Relaxed structures from a DFT study of the etch step (*O)3Si(OH) + H2O(g) + H2O(g) → (*O)2Si(OH)2 + *OH + H2O(g) (H2O breaking the Si-O back bond, with a second H2O as the proton's relay) on α-cristobalite SiO2(101) with 4.9 NH2 per nm²

They can include metastable forms, forms that only their symmetry keeps from distorting, and reference structures, such as a clean host or a free molecule. Many lattices were held, and may come from another functional. Learned potentials proposed many of the starting structures, and made any amorphous part.

A slab (27 H, 7 N, 59 O and 32 Si atoms), relaxed in r2SCAN+rVV10 with the first 40 atoms held:
125
Lattice="12.8567 0 0 -2.0524 12.6918 0 0 0 25" pbc="T T F"
H 7.08 2.814 6
H 3.353 5.987 6
H -0.375 9.16 6
H 8.755 12.333 6
H 1.73 0.184 6.474
H 10.859 3.357 6.474
H 7.132 6.53 6.474
H 3.405 9.703 6.474
O 5.86 1.102 7.332
O 2.133 4.275 7.332
O 11.262 7.448 7.332
O 7.535 10.621 7.332
Si 6.589 2.542 7.355
Si 2.862 5.715 7.355
Si -0.866 8.888 7.355
Si 8.264 12.061 7.355
Si 2.254 0.295 7.843
O 9.267 0.518 7.774
Si 11.383 3.467 7.843
O 5.539 3.691 7.774
Si 7.656 6.64 7.843
O 1.812 6.864 7.774
Si 3.929 9.813 7.843
O 10.941 10.037 7.774
O 0 2.816 7.898
O 9.129 5.989 7.898
O 5.402 9.162 7.898
O 1.675 12.335 7.898
Si 5.232 0.017 8.345
O 2.383 1.84 8.29
Si 1.505 3.19 8.345
O 11.512 5.013 8.29
Si 10.634 6.363 8.345
O 7.785 8.186 8.29
Si 6.907 9.536 8.345
O 4.058 11.358 8.29
O 7.806 2.577 8.414
O 4.078 5.75 8.414
O 0.351 8.923 8.414
O 9.481 12.096 8.414
Si 5.376 4.894 8.849
Si 10.776 11.238 8.85
Si 9.106 1.72 8.851
O 10.41 2.674 8.868
O 6.683 5.845 8.869
Si 1.648 8.065 8.854
O 2.955 9.018 8.867
O -0.773 12.19 8.868
O 5.254 0.654 9.83
O 1.542 3.825 9.823
O 10.683 7.007 9.82
O 6.957 10.165 9.826
O 10.538 10.669 10.342
O 8.913 1.151 10.352
O 5.168 4.326 10.352
O 1.448 7.497 10.355
Si 4.68 0.373 11.311
O 0.221 2.143 11.35
Si 0.97 3.577 11.305
O 9.345 5.313 11.301
Si 10.099 6.746 11.295
O 5.603 8.488 11.324
Si 6.386 9.904 11.306
O 1.874 11.637 11.302
O 3.627 1.537 11.715
O -0.072 4.752 11.668
O 9.054 7.918 11.662
O 5.365 11.097 11.671
Si 5.766 4.49 11.844
Si -1.701 10.806 11.831
Si 9.485 1.32 11.856
O 7.243 3.853 11.95
Si 2.026 7.646 11.861
O -0.222 10.169 11.85
O 10.96 0.679 11.983
O 3.506 7.01 11.957
O 9.587 2.865 12.322
O 2.207 3.635 12.35
O 5.851 6.026 12.328
O 2.135 9.191 12.33
O -1.59 12.353 12.301
O 5.9 0.437 12.373
Si 12.491 1.051 12.395
Si 8.763 4.263 12.386
O 11.3 6.773 12.374
Si 5.018 7.418 12.391
O 7.588 9.936 12.38
Si 1.271 10.561 12.361
Si 3.472 2.728 12.8
Si -0.265 5.894 12.81
Si 8.883 9.058 12.81
Si 5.13 12.226 12.8
O 8.466 0.551 12.866
O 4.823 3.637 12.869
O 1.051 6.839 12.874
O 10.202 9.998 12.862
N 8.947 4.937 13.937
N 5.218 8.086 13.945
N 1.355 11.21 13.917
N -0.132 1.693 13.96
H 6.517 2.743 14.023
H -0.328 2.683 14.097
H 8.813 5.94 14.051
H 4.993 9.067 14.086
H 0.96 12.111 14.143
H 7.744 1.866 14.227
O 4.899 11.52 14.227
N -0.527 5.162 14.326
N 8.632 8.334 14.331
N 3.223 2.059 14.364
H 2.242 1.808 14.502
H 11.351 5.042 14.575
H 7.657 8.247 14.601
H 12.366 1.165 14.745
O 7.13 2.442 14.712
H 8.504 4.431 14.695
H 4.919 7.546 14.746
H 1.543 10.654 14.734
H 4.275 12.003 14.834
H 3.497 2.66 15.134
H 0.014 5.477 15.118
H 9.196 8.641 15.11
H 4.657 0.707 15.152
H 6.038 1.192 15.572
O 5.42 0.445 15.698

A slab (27 H, 7 N, 59 O and 32 Si atoms), relaxed in r2SCAN+rVV10 with the first 40 atoms held:
125
Lattice="12.8567 0 0 -2.0524 12.6918 0 0 0 25" pbc="T T F"
H 7.08 2.814 6
H 3.353 5.987 6
H -0.375 9.16 6
H 8.755 12.333 6
H 1.73 0.184 6.474
H 10.859 3.357 6.474
H 7.132 6.53 6.474
H 3.405 9.703 6.474
O 5.86 1.102 7.332
O 2.133 4.275 7.332
O 11.262 7.448 7.332
O 7.535 10.621 7.332
Si 6.589 2.542 7.355
Si 2.862 5.715 7.355
Si -0.866 8.888 7.355
Si 8.264 12.061 7.355
Si 2.254 0.295 7.843
O 9.267 0.518 7.774
Si 11.383 3.467 7.843
O 5.539 3.691 7.774
Si 7.656 6.64 7.843
O 1.812 6.864 7.774
Si 3.929 9.813 7.843
O 10.941 10.037 7.774
O 0 2.816 7.898
O 9.129 5.989 7.898
O 5.402 9.162 7.898
O 1.675 12.335 7.898
Si 5.232 0.017 8.345
O 2.383 1.84 8.29
Si 1.505 3.19 8.345
O 11.512 5.013 8.29
Si 10.634 6.363 8.345
O 7.785 8.186 8.29
Si 6.907 9.536 8.345
O 4.058 11.358 8.29
O 7.806 2.577 8.414
O 4.078 5.75 8.414
O 0.351 8.923 8.414
O 9.481 12.096 8.414
Si 9.109 1.722 8.837
Si 5.376 4.892 8.846
O 10.409 2.68 8.862
O 6.679 5.847 8.868
Si 1.646 8.059 8.851
O 2.95 9.019 8.87
Si 10.769 11.237 8.851
O -0.771 12.18 8.87
O 1.568 3.842 9.814
O 10.731 7.037 9.803
O 6.896 10.157 9.848
O 5.299 0.597 9.861
O 8.938 1.131 10.319
O 5.175 4.296 10.338
O 1.439 7.43 10.326
O 10.473 10.691 10.345
O 9.268 5.434 11.238
Si 4.676 0.343 11.328
O 0.299 2.118 11.315
Si 1.009 3.568 11.295
Si 10.127 6.797 11.269
O 1.819 11.628 11.294
O 5.564 8.558 11.43
Si 6.395 9.95 11.372
O 9.142 8.011 11.63
O 3.668 1.564 11.656
O -0.07 4.706 11.666
Si 9.56 1.437 11.774
Si 5.8 4.465 11.818
Si 2.008 7.594 11.832
O -0.307 10.121 11.784
Si 11.1 10.823 11.826
O 10.999 0.712 11.909
O 7.284 3.837 11.907
O 3.506 7.013 11.943
O 5.524 11.214 11.867
O 9.755 3.015 12.087
O 2.241 3.635 12.346
Si 8.8 4.307 12.292
O 5.876 6.017 12.257
O 2.015 9.147 12.252
Si 1.174 10.518 12.274
O -1.577 12.357 12.302
Si 12.517 1.066 12.365
O 11.311 6.741 12.364
Si 5.018 7.389 12.409
O 7.624 9.927 12.413
O 5.774 0.284 12.527
O 8.503 0.866 12.85
Si 3.505 2.719 12.786
Si -0.265 5.848 12.803
Si 8.913 9.067 12.835
O 4.87 3.614 12.859
O 1.063 6.775 12.864
O 10.203 10.047 12.929
Si 4.717 11.825 13.13
H 8.194 1.519 13.511
O 3.876 10.537 13.713
N -0.148 1.725 13.929
N 8.983 4.906 13.878
N 1.221 11.152 13.879
H -0.333 2.721 14.048
H 8.813 5.899 14.029
N 5.21 7.904 14.024
H 2.944 10.722 13.989
H 1.117 12.16 13.982
H 6.423 2.637 14.055
H 4.73 8.778 14.232
N 3.235 2.015 14.315
N -0.543 5.126 14.321
N 8.645 8.278 14.32
H 2.253 1.908 14.558
H 8.546 4.357 14.609
H 11.331 5.007 14.553
H 7.667 8.201 14.584
H 0.637 10.689 14.565
O 5.352 12.33 14.59
H 12.306 1.214 14.704
O 7.144 2.412 14.664
H 5.024 7.217 14.743
H 6.995 1.478 14.902
H 3.767 2.346 15.107
H -0.012 5.445 15.117
H 9.225 8.501 15.114
H 5.031 11.708 15.251

A slab (27 H, 7 N, 59 O and 32 Si atoms), relaxed in r2SCAN+rVV10 with the first 40 atoms held:
125
Lattice="12.8567 0 0 -2.0524 12.6918 0 0 0 25" pbc="T T F"
H 7.08 2.814 6
H 3.353 5.987 6
H -0.375 9.16 6
H 8.755 12.333 6
H 1.73 0.184 6.474
H 10.859 3.357 6.474
H 7.132 6.53 6.474
H 3.405 9.703 6.474
O 5.86 1.102 7.332
O 2.133 4.275 7.332
O 11.262 7.448 7.332
O 7.535 10.621 7.332
Si 6.589 2.542 7.355
Si 2.862 5.715 7.355
Si -0.866 8.888 7.355
Si 8.264 12.061 7.355
Si 2.254 0.295 7.843
O 9.267 0.518 7.774
Si 11.383 3.467 7.843
O 5.539 3.691 7.774
Si 7.656 6.64 7.843
O 1.812 6.864 7.774
Si 3.929 9.813 7.843
O 10.941 10.037 7.774
O 0 2.816 7.898
O 9.129 5.989 7.898
O 5.402 9.162 7.898
O 1.675 12.335 7.898
Si 5.232 0.017 8.345
O 2.383 1.84 8.29
Si 1.505 3.19 8.345
O 11.512 5.013 8.29
Si 10.634 6.363 8.345
O 7.785 8.186 8.29
Si 6.907 9.536 8.345
O 4.058 11.358 8.29
O 7.806 2.577 8.414
O 4.078 5.75 8.414
O 0.351 8.923 8.414
O 9.481 12.096 8.414
Si 9.106 1.722 8.845
Si 5.375 4.89 8.848
Si 10.776 11.24 8.842
O 10.41 2.676 8.864
O 6.679 5.847 8.867
Si 1.647 8.065 8.852
O 2.956 9.017 8.87
O -0.77 12.187 8.869
O 5.293 0.629 9.838
O 1.554 3.833 9.821
O 10.692 7.002 9.822
O 6.924 10.127 9.857
O 8.918 1.149 10.339
O 5.161 4.289 10.332
O 10.523 10.671 10.328
O 1.427 7.499 10.35
Si 4.706 0.398 11.319
O 0.196 2.161 11.311
Si 0.965 3.583 11.297
O 9.263 5.374 11.299
Si 10.082 6.767 11.291
O 5.565 8.522 11.441
Si 6.361 9.928 11.359
O 1.896 11.658 11.353
O 3.666 1.588 11.643
O -0.067 4.772 11.649
O 9.095 7.988 11.643
O 5.37 11.147 11.729
Si 9.509 1.359 11.83
Si 5.754 4.458 11.827
O -0.258 10.158 11.845
Si -1.725 10.839 11.812
O 7.231 3.816 11.925
O 3.464 6.987 11.948
Si 1.996 7.652 11.857
O 10.969 0.682 11.957
O 9.648 2.92 12.235
O 5.86 6.02 12.235
Si 8.738 4.257 12.346
O 2.101 9.205 12.31
Si 1.225 10.572 12.339
O -1.569 12.385 12.258
O 5.881 0.425 12.432
Si 12.492 1.072 12.369
O 2.167 3.597 12.377
O 11.267 6.758 12.389
Si 4.972 7.367 12.4
O 7.553 9.933 12.459
O 8.496 0.636 12.849
Si 3.467 2.72 12.796
Si -0.282 5.892 12.805
Si 8.883 9.08 12.824
Si 5.184 12.319 12.843
O 4.776 3.678 12.859
O 1.015 6.864 12.878
O 10.17 10.075 12.858
N -0.146 1.718 13.934
N 8.908 4.901 13.92
N 1.212 11.209 13.938
N 4.937 7.917 14.023
H 1.307 12.221 14.029
H -0.329 2.712 14.064
H 8.567 5.851 14.059
N 3.213 1.978 14.307
N -0.542 5.152 14.318
N 8.661 8.301 14.32
H 5.738 8.438 14.377
O 5.116 11.758 14.351
H 0.433 10.915 14.515
H 2.24 1.883 14.582
H 11.337 5.037 14.57
H 12.331 1.198 14.714
H 8.603 4.318 14.689
H 4.711 7.197 14.701
H 3.723 9.255 14.665
H 4.387 11.127 14.656
H 9.507 7.992 14.783
H 2.589 10.354 14.786
H 8.058 8.781 14.987
H 3.805 2.214 15.088
H 0.013 5.438 15.11
O 3.425 10.026 15.198
H 6.294 10.658 15.194
O 6.614 9.903 15.731
H 5.952 9.832 16.426

A slab (27 H, 7 N, 59 O and 32 Si atoms), relaxed in r2SCAN+rVV10 with the first 40 atoms held:
125
Lattice="12.8567 0 0 -2.0524 12.6918 0 0 0 25" pbc="T T F"
H 7.08 2.814 6
H 3.353 5.987 6
H -0.375 9.16 6
H 8.755 12.333 6
H 1.73 0.184 6.474
H 10.859 3.357 6.474
H 7.132 6.53 6.474
H 3.405 9.703 6.474
O 5.86 1.102 7.332
O 2.133 4.275 7.332
O 11.262 7.448 7.332
O 7.535 10.621 7.332
Si 6.589 2.542 7.355
Si 2.862 5.715 7.355
Si -0.866 8.888 7.355
Si 8.264 12.061 7.355
Si 2.254 0.295 7.843
O 9.267 0.518 7.774
Si 11.383 3.467 7.843
O 5.539 3.691 7.774
Si 7.656 6.64 7.843
O 1.812 6.864 7.774
Si 3.929 9.813 7.843
O 10.941 10.037 7.774
O 0 2.816 7.898
O 9.129 5.989 7.898
O 5.402 9.162 7.898
O 1.675 12.335 7.898
Si 5.232 0.017 8.345
O 2.383 1.84 8.29
Si 1.505 3.19 8.345
O 11.512 5.013 8.29
Si 10.634 6.363 8.345
O 7.785 8.186 8.29
Si 6.907 9.536 8.345
O 4.058 11.358 8.29
O 7.806 2.577 8.414
O 4.078 5.75 8.414
O 0.351 8.923 8.414
O 9.481 12.096 8.414
Si 9.101 1.721 8.851
O 10.409 2.67 8.868
Si 5.374 4.891 8.851
O 6.681 5.845 8.866
Si 1.649 8.064 8.851
O 2.954 9.019 8.868
Si 10.784 11.241 8.85
O -0.772 12.197 8.866
O 5.258 0.683 9.806
O 1.541 3.837 9.82
O 10.686 6.986 9.828
O 6.932 10.154 9.841
O 5.155 4.31 10.341
O 1.432 7.486 10.344
O 8.884 1.157 10.355
O 10.622 10.679 10.358
Si 4.655 0.476 11.278
O 0.126 2.227 11.324
Si 0.927 3.632 11.293
O 9.256 5.383 11.344
Si 10.07 6.781 11.299
Si 6.331 9.932 11.322
O 1.844 11.738 11.334
O 5.563 8.516 11.373
O 3.619 1.662 11.615
O -0.08 4.849 11.624
O 9.099 8.03 11.61
O 5.321 11.149 11.663
Si 5.722 4.504 11.845
Si 2.005 7.673 11.846
Si 9.455 1.348 11.856
Si -1.698 10.905 11.868
O 10.926 0.701 11.985
O 7.194 3.85 11.959
O 3.461 6.995 11.969
O -0.227 10.278 12.084
O 2.132 9.237 12.231
O 5.89 0.541 12.321
O 9.556 2.898 12.299
O 5.847 6.06 12.252
O -1.61 12.462 12.286
Si 12.442 1.143 12.398
O 2.116 3.645 12.387
Si 8.7 4.276 12.39
O 11.248 6.805 12.405
Si 4.966 7.42 12.41
O 7.52 9.958 12.428
Si 1.332 10.628 12.396
Si 3.423 2.772 12.792
Si -0.289 5.948 12.804
Si 8.853 9.107 12.794
Si 5.09 12.315 12.764
O 8.492 0.524 12.887
O 4.729 3.73 12.868
O 1.001 6.929 12.879
O 10.114 10.151 12.863
N -0.223 1.79 13.959
N 8.89 4.921 13.958
N 4.956 8.076 13.966
N 1.708 11.253 13.952
H -0.361 2.791 14.081
H 8.565 5.877 14.094
H 1.444 12.223 14.129
H 8.074 12.339 14.125
H 9.285 11.425 14.242
O 4.747 11.699 14.232
N 3.18 1.997 14.289
N -0.539 5.193 14.308
N 8.63 8.338 14.291
H 5.708 8.661 14.311
H 3.802 11.439 14.288
H 2.205 1.871 14.55
H 11.347 5.089 14.588
H 12.189 1.275 14.711
H 8.589 4.348 14.736
H 4.557 7.545 14.727
H 1.447 10.685 14.75
H 9.457 8.088 14.816
O 8.7 11.986 14.775
H 7.924 8.743 14.903
H 3.735 2.285 15.082
H 0.055 5.42 15.09
H 5.911 10.637 15.268
H 7.403 10.76 15.537
O 6.658 10.143 15.651

A slab (27 H, 7 N, 59 O and 32 Si atoms), relaxed in r2SCAN+rVV10 with the first 40 atoms held:
125
Lattice="12.8567 0 0 -2.0524 12.6918 0 0 0 25" pbc="T T F"
H 7.08 2.814 6
H 3.353 5.987 6
H -0.375 9.16 6
H 8.755 12.333 6
H 1.73 0.184 6.474
H 10.859 3.357 6.474
H 7.132 6.53 6.474
H 3.405 9.703 6.474
O 5.86 1.102 7.332
O 2.133 4.275 7.332
O 11.262 7.448 7.332
O 7.535 10.621 7.332
Si 6.589 2.542 7.355
Si 2.862 5.715 7.355
Si -0.866 8.888 7.355
Si 8.264 12.061 7.355
Si 2.254 0.295 7.843
O 9.267 0.518 7.774
Si 11.383 3.467 7.843
O 5.539 3.691 7.774
Si 7.656 6.64 7.843
O 1.812 6.864 7.774
Si 3.929 9.813 7.843
O 10.941 10.037 7.774
O 0 2.816 7.898
O 9.129 5.989 7.898
O 5.402 9.162 7.898
O 1.675 12.335 7.898
Si 5.232 0.017 8.345
O 2.383 1.84 8.29
Si 1.505 3.19 8.345
O 11.512 5.013 8.29
Si 10.634 6.363 8.345
O 7.785 8.186 8.29
Si 6.907 9.536 8.345
O 4.058 11.358 8.29
O 7.806 2.577 8.414
O 4.078 5.75 8.414
O 0.351 8.923 8.414
O 9.481 12.096 8.414
Si 9.104 1.72 8.85
Si 5.375 4.894 8.847
O 10.41 2.673 8.868
O 6.682 5.845 8.869
Si 1.648 8.065 8.853
O 2.956 9.018 8.868
Si 10.777 11.238 8.852
O -0.773 12.19 8.868
O 5.272 0.648 9.831
O 1.547 3.815 9.829
O 10.687 7.011 9.819
O 6.949 10.166 9.828
O 5.158 4.323 10.346
O 10.547 10.672 10.348
O 8.902 1.155 10.351
O 1.441 7.494 10.35
Si 4.671 0.401 11.305
Si 0.967 3.579 11.312
O 9.334 5.326 11.295
Si 10.096 6.754 11.292
O 5.592 8.494 11.33
Si 6.378 9.907 11.308
O 1.85 11.671 11.313
O 0.199 2.155 11.358
O 3.653 1.594 11.678
O -0.066 4.771 11.653
O 9.054 7.932 11.652
O 5.361 11.105 11.68
Si 5.755 4.483 11.837
Si -1.708 10.82 11.843
Si 9.474 1.333 11.853
O 7.237 3.854 11.933
Si 2.017 7.655 11.855
O -0.231 10.18 11.891
O 10.94 0.678 11.979
O 3.496 7.016 11.951
O 9.581 2.878 12.316
O 5.844 6.024 12.315
O 2.127 9.204 12.307
O -1.61 12.368 12.309
O 5.877 0.435 12.39
Si 12.467 1.064 12.403
O 2.184 3.633 12.379
Si 8.751 4.272 12.374
O 11.288 6.774 12.38
Si 5.009 7.413 12.386
O 7.577 9.939 12.385
Si 1.272 10.58 12.367
Si 3.455 2.733 12.828
Si -0.268 5.901 12.805
Si 8.876 9.062 12.807
Si 5.12 12.24 12.797
O 8.44 0.582 12.866
O 4.826 3.632 12.869
O 1.042 6.855 12.872
O 10.189 10.01 12.868
N 8.92 4.946 13.927
N 5.207 8.069 13.949
N 1.414 11.228 13.921
N -0.196 1.717 13.966
H 6.332 2.826 14.034
H 8.78 5.95 14.038
H 7.579 1.933 14.086
H -0.381 2.71 14.092
H 4.956 9.043 14.092
H 1.168 12.189 14.114
O 4.914 11.535 14.236
N -0.536 5.169 14.318
N 8.619 8.326 14.322
N 3.148 2.147 14.378
H 2.185 1.911 14.592
H 11.348 5.084 14.597
H 7.644 8.256 14.596
O 6.974 2.44 14.655
H 8.475 4.444 14.686
H 4.9 7.516 14.737
H 1.377 10.655 14.747
H 12.294 1.196 14.751
H 3.822 1.639 14.937
H 4.296 11.981 14.851
H 0.061 5.398 15.097
H 9.198 8.605 15.1
H 6.058 1.29 15.509
O 5.482 0.554 15.841
H 5.608 0.539 16.794

A slab (27 H, 7 N, 59 O and 32 Si atoms), relaxed in r2SCAN+rVV10 with the first 40 atoms held:
125
Lattice="12.8567 0 0 -2.0524 12.6918 0 0 0 25" pbc="T T F"
H 7.08 2.814 6
H 3.353 5.987 6
H -0.375 9.16 6
H 8.755 12.333 6
H 1.73 0.184 6.474
H 10.859 3.357 6.474
H 7.132 6.53 6.474
H 3.405 9.703 6.474
O 5.86 1.102 7.332
O 2.133 4.275 7.332
O 11.262 7.448 7.332
O 7.535 10.621 7.332
Si 6.589 2.542 7.355
Si 2.862 5.715 7.355
Si -0.866 8.888 7.355
Si 8.264 12.061 7.355
Si 2.254 0.295 7.843
O 9.267 0.518 7.774
Si 11.383 3.467 7.843
O 5.539 3.691 7.774
Si 7.656 6.64 7.843
O 1.812 6.864 7.774
Si 3.929 9.813 7.843
O 10.941 10.037 7.774
O 0 2.816 7.898
O 9.129 5.989 7.898
O 5.402 9.162 7.898
O 1.675 12.335 7.898
Si 5.232 0.017 8.345
O 2.383 1.84 8.29
Si 1.505 3.19 8.345
O 11.512 5.013 8.29
Si 10.634 6.363 8.345
O 7.785 8.186 8.29
Si 6.907 9.536 8.345
O 4.058 11.358 8.29
O 7.806 2.577 8.414
O 4.078 5.75 8.414
O 0.351 8.923 8.414
O 9.481 12.096 8.414
Si 9.105 1.721 8.849
Si 5.375 4.894 8.846
O 10.41 2.673 8.868
O 6.682 5.844 8.869
Si 1.649 8.065 8.853
O 2.956 9.017 8.866
Si 10.777 11.238 8.852
O -0.772 12.19 8.868
O 5.271 0.652 9.831
O 1.541 3.812 9.83
O 10.683 7.008 9.821
O 6.956 10.162 9.828
O 5.157 4.319 10.342
O 8.902 1.154 10.351
O 1.444 7.495 10.351
O 10.544 10.683 10.352
Si 4.66 0.374 11.298
Si 0.963 3.581 11.314
O 9.336 5.323 11.302
Si 10.096 6.753 11.296
O 5.602 8.477 11.326
Si 6.38 9.894 11.304
O 1.875 11.628 11.273
O 0.185 2.16 11.364
O 3.636 1.557 11.688
O -0.059 4.779 11.662
O 9.053 7.931 11.655
O 5.356 11.09 11.665
Si 5.754 4.47 11.833
Si 9.466 1.329 11.856
O 7.238 3.844 11.926
Si 2.026 7.662 11.854
O -0.239 10.202 11.903
Si -1.72 10.83 11.851
O 10.932 0.673 11.992
O 3.499 7.009 11.952
O 9.576 2.872 12.324
O 5.84 6.007 12.319
O 2.156 9.216 12.284
O -1.619 12.374 12.331
O 5.861 0.406 12.394
Si 12.456 1.072 12.414
O 2.186 3.622 12.374
Si 8.748 4.268 12.377
O 11.289 6.778 12.381
Si 5.013 7.401 12.386
O 7.571 9.934 12.39
Si 1.268 10.57 12.36
Si 3.449 2.713 12.824
Si -0.262 5.914 12.811
Si 8.871 9.06 12.812
Si 5.116 12.223 12.781
O 8.423 0.576 12.862
O 4.827 3.603 12.855
O 1.043 6.874 12.873
O 10.179 10.014 12.87
N 8.908 4.939 13.932
N 5.216 8.06 13.946
N -0.209 1.731 13.975
H 8.772 5.942 14.043
N 1.271 11.164 13.951
H 7.511 1.96 14.067
H -0.377 2.729 14.094
H 6.252 2.838 14.053
H 4.985 9.04 14.08
H 0.697 11.979 14.129
O 4.9 11.485 14.207
N -0.524 5.183 14.326
N 8.615 8.325 14.327
N 3.141 2.157 14.387
H 2.157 11.272 14.428
H 2.171 1.935 14.586
H 11.361 5.093 14.604
H 7.641 8.243 14.601
O 6.903 2.438 14.656
H 8.462 4.439 14.69
H 4.876 7.522 14.733
H 12.268 1.222 14.762
H 3.782 1.546 14.879
H 4.424 11.997 14.896
H 0.067 5.428 15.105
H 9.193 8.602 15.106
H 6.03 1.258 15.489
O 5.518 0.466 15.804
H 5.57 0.481 16.764

A slab (25 H, 7 N, 58 O and 32 Si atoms), relaxed in r2SCAN+rVV10 with the first 40 atoms held:
122
Lattice="12.8567 0 0 -2.0524 12.6918 0 0 0 25" pbc="T T F"
H 7.08 2.814 6
H 3.353 5.987 6
H -0.375 9.16 6
H 8.755 12.333 6
H 1.73 0.184 6.474
H 10.859 3.357 6.474
H 7.132 6.53 6.474
H 3.405 9.703 6.474
O 5.86 1.102 7.332
O 2.133 4.275 7.332
O 11.262 7.448 7.332
O 7.535 10.621 7.332
Si 6.589 2.542 7.355
Si 2.862 5.715 7.355
Si -0.866 8.888 7.355
Si 8.264 12.061 7.355
Si 2.254 0.295 7.843
O 9.267 0.518 7.774
Si 11.383 3.467 7.843
O 5.539 3.691 7.774
Si 7.656 6.64 7.843
O 1.812 6.864 7.774
Si 3.929 9.813 7.843
O 10.941 10.037 7.774
O 0 2.816 7.898
O 9.129 5.989 7.898
O 5.402 9.162 7.898
O 1.675 12.335 7.898
Si 5.232 0.017 8.345
O 2.383 1.84 8.29
Si 1.505 3.19 8.345
O 11.512 5.013 8.29
Si 10.634 6.363 8.345
O 7.785 8.186 8.29
Si 6.907 9.536 8.345
O 4.058 11.358 8.29
O 7.806 2.577 8.414
O 4.078 5.75 8.414
O 0.351 8.923 8.414
O 9.481 12.096 8.414
Si 5.378 4.895 8.842
Si 9.098 1.715 8.86
O 10.407 2.665 8.868
O 6.68 5.851 8.865
Si 1.649 8.066 8.851
O 2.956 9.019 8.865
Si 10.782 11.239 8.857
O -0.77 12.192 8.866
O 5.263 0.668 9.816
O 1.538 3.816 9.833
O 10.673 7.02 9.814
O 6.978 10.155 9.828
O 5.173 4.314 10.329
O 1.439 7.501 10.349
O 8.852 1.137 10.363
O 10.606 10.689 10.368
H 5.403 11.944 11.094
Si 4.663 0.517 11.302
O 0.065 2.259 11.347
Si 0.901 3.64 11.306
O 9.165 5.508 11.333
Si 10.04 6.864 11.284
Si 6.349 9.938 11.292
O 5.549 8.542 11.392
O 1.984 11.73 11.437
O 3.533 1.641 11.59
O -0.082 4.886 11.603
O 9.076 8.122 11.585
O 5.249 11.109 11.555
Si 5.726 4.503 11.835
Si 9.43 1.452 11.859
Si 2.002 7.701 11.854
Si -1.718 10.934 11.881
O 10.859 0.723 12.004
O 7.195 3.851 11.978
O 3.47 7.039 11.981
O 9.637 3.035 12.103
O -0.227 10.334 12.056
O 5.877 0.812 12.304
O 5.863 6.058 12.262
O 2.133 9.26 12.254
O -1.659 12.495 12.278
Si 12.376 1.163 12.41
O 2.079 3.647 12.423
Si 8.705 4.338 12.35
O 11.233 6.846 12.374
Si 4.992 7.41 12.403
O 7.512 10.024 12.406
Si 1.312 10.652 12.441
Si 3.401 2.764 12.759
O 4.671 3.775 12.812
Si -0.31 5.983 12.78
Si 8.848 9.182 12.795
O 0.99 6.953 12.877
O 10.143 10.154 12.898
O 8.408 0.868 12.964
Si 6.905 0.689 13.543
H 4.899 11.257 13.507
N 8.922 4.906 13.943
N 12.548 1.816 13.963
N 5.202 7.967 14.008
N 1.41 11.299 14.018
H -0.388 2.82 14.096
H 8.74 5.894 14.109
O 4.689 11.894 14.209
H 3.043 1.015 14.255
N 3.405 1.966 14.273
N -0.565 5.218 14.281
N 8.602 8.384 14.279
H 4.769 8.844 14.271
H 2.345 11.496 14.364
H 11.314 5.074 14.522
H 7.632 8.307 14.569
O 6.575 1.82 14.651
H 5.622 2.025 14.689
H 8.528 4.346 14.689
H 5.036 7.29 14.742
H 0.867 10.849 14.743
H 12.199 1.315 14.766
H 2.985 2.457 15.052
H -0.033 5.526 15.081
H 9.202 8.604 15.059
